1. first intermediate in the aqueous cleavage of the Si-N bond of Si(NHSiH3)2(NH2)-NHSiH3 (a cluster model of silicon nitride) by F⁻ with NH4⁺, 3 further explicit waters, etchant at 1 mol/L, its parts already together, associative path; at this point: adduct: B3LYP-D4/C-PCM Si-N distance (bond to the leaving group) 1.742 Å, Si-F distance (new bond) 1.748 Å, angle between the new bond and the bond to the leaving group 90 degrees
2. second TS of Si-N bond scission by HF in aqueous solution (Si(NH₂)₃-NH₂ cluster model of silicon nitride), 2 further explicit waters, etchant at 1 mol/L, associative path; at this point: Si-N breaks: B3LYP-D4/C-PCM Si-N distance (bond to the leaving group) 2.771 Å, magnitude of the imaginary frequency 83 cm-1